Computed values

Formula & Space group & Case & Functional & Remark & Initial-state Zr 3d binding-energy shift from the perfect crystal (one atom 2.8 Å from the defect's centre) [eV] & Initial-state Zr 3d binding-energy shift from the perfect crystal (one atom 4.2 Å from the defect's centre) [eV] & Initial-state Zr 3d binding-energy shift from the perfect crystal (one atom 4.9 Å from the defect's centre) [eV] \\
\hline
monoclinic zirconium dioxide & P21/c & (Ta_Zr–Ca_Zr) defect complex, defect charge of -1 & r²SCAN & such values missed their lab check, which had only other elements & -0.19 & -0.36 & -0.31 \\